Calculated properties

[optPBE-vdW] tetragonal intermetallic ScTiCu₄In₂ (P4/mmm, No. 123), ordered, space group P4/mmm, 100% unlike pairs: density of states within about 0.4 eV of the Fermi level = 0.371 states/eV per atom
[BLYP] tetragonal intermetallic FeIr₂Al₄ (P4/mmm, No. 123): density of states within about 0.4 eV of the Fermi level = 0.348 states/eV per atom
[TPSS] hexagonal Hf₂ZrCr₃N₆ (hafnium zirconium chromium nitride) (P-62m, No. 189), cell parameters taken from Hf₂ZrMo₃N₆ (remark: doubtful: the average over energy may be far from the value at the Fermi level itself, and can even change the other way): density of states within about 0.4 eV of the Fermi level = 0.757 states/eV per atom
[DFT (LDA)] tetragonal iron monophosphide (I4/mmm, No. 139): density of states within about 0.4 eV of the Fermi level = 1.252 states/eV per atom, largest spin moment on one atom = 1.214 μB [expt.: FeP (MnP type, Pnma): ordered moment 0.41 μB (for Fe, double helix)]
[DFT-PBEsol] Ni4Cu5Ru3 (P3m1): density of states within about 0.4 eV of the Fermi level = 1.216 states/eV per atom, spin polarisation near the Fermi level = -2.04 %, largest spin moment on one atom = 1.046 μB
[DFT-HSE06] FeZn12 (Im-3): density of states within about 0.4 eV of the Fermi level = 0.265 states/eV per atom, spin polarisation near the Fermi level = 2.98 %, largest spin moment on one atom = 2.943 μB
[PBEsol+SOC] IrMn (P4/mmm), +1.5% biaxial strain in the (001) plane, other dimensions held: density of states within about 0.4 eV of the Fermi level = 1.020 states/eV per atom, largest spin moment on one atom = 2.262 μB, largest orbital moment on one atom, in size = 0.073 μB
[rev-vdW-DF2] monoclinic Hf₃S₅Se₅Ti₂ (Cm, No. 8), biaxially strained by -3% in the (010) plane: density of states within about 0.4 eV of the Fermi level = 0.243 states/eV per atom